Simulation summary

At the rev-vdW-DF2//r2SCAN+rVV10 level, the reaction O-H* + SiCl4 → O-SiCl3* + HCl (first ligand exchange) on OH/H-terminated Ge(100)-(2×1), one of each per dimer, with all OH groups on the same side of the dimer row (1.28 nm² slab cell) (remark: r2SCAN+rVV10 missed its lab check on barriers) shows an activation barrier (from the adsorbed state) of 0.40 eV, a transition-state energy (relative to the separated reactants) of -0.09 eV, a reverse barrier (from the adsorbed products) of 0.79 eV and an overall barrier (largest rise from any state to a later one, desorption included) of 0.40 eV.
At the RPBE//r2SCAN+rVV10 level, the reaction N-H* + BF3 → N-BF2* + HF (first ligand exchange) on NH2/NH-terminated β-Si3N4(0001) (6.0 and 6.0 nm⁻², respectively) (periodic cell with a 1.50 nm² cross section) (remark: r2SCAN+rVV10 missed its lab check on barriers; a lower path may exist) shows an activation barrier (from the adsorbed state) of 1.85 eV, a transition-state energy (relative to the separated reactants) of 1.06 eV and a reverse barrier (from the adsorbed products) of 0.82 eV.
According to HSE06-D3(BJ)//r2SCAN+rVV10, the reaction Si-H* + Sb(OEt)3 → Si-Sb(OEt)2* + EtOH (ligand exchange on a hydrogen-ended surface) on Si(100)-(2×1)-H with singly H-terminated dimer atoms (1.18 nm² slab cell) (remark: not checked against measurements) has an activation barrier (from the adsorbed state) of 0.84 eV, a transition-state energy (relative to the separated reactants) of 0.02 eV and a reverse barrier (from the adsorbed products) of 0.18 eV.
At the rev-vdW-DF2//r2SCAN+rVV10 level, the reaction O-Zr(C5H5)(NMe2)2* + H2O2 → O-Zr(C5H5)(NMe2)(OOH)* + HNMe2 (co-reactant's ligand exchange; following O-H* + ZrCp(NMe2)3 → O-Zr(C5H5)(NMe2)2* + HNMe2; the grafted Zr is bonded to one O of the surface) on low-cristobalite SiO2(101) carrying 4.9 single (Q³) SiOH groups per 100 Å² (periodic cell with a 1.63 nm² cross section) (remark: r2SCAN+rVV10 missed its lab check on barriers; a barrierless path may exist; a lower path may exist) shows an activation barrier (from the adsorbed state) of 0.01 eV, a transition-state energy (relative to the separated reactants) of -0.38 eV, a reverse barrier (from the adsorbed products) of 0.86 eV and an overall barrier (largest rise from any state to a later one, desorption included) of 0.55 eV.